r²SCAN gives NiRu2Ir3 in C2/m, No. 12 an interband imaginary permittivity ε″ at 3 eV of 21 and an interband imaginary permittivity ε″ at 5 eV of 6.1. r²SCAN predicts that BaBe2(AsO4)2 in P-3m1, No. 164 has a dNN(Be–O) of 1.57 Å, a dNN(As–O) of 1.64 Å and a dNN(Ba–O) of 3.04 Å. r²SCAN gives V2PdPt5 in Pbam, No. 55 a magnetic polarization J of 0.27 T and a Fermi-level spin polarization of 63 %. r²SCAN+rVV10 gives ScBr2Cl in C2/m, No. 12 an electric field gradient Vzz at Sc of 0.40 ×10²¹ V/m², a quadrupole asymmetry parameter for scandium of 0.68, an absolute value of the nuclear quadrupole coupling constant of scandium of 2.12 MHz, a Sc NQR frequency ν_NQR (highest line) of 0.431 MHz, an electric field gradient Vzz at Br of -12.7 ×10²¹ V/m² and a quadrupole asymmetry parameter for bromine of 0.18.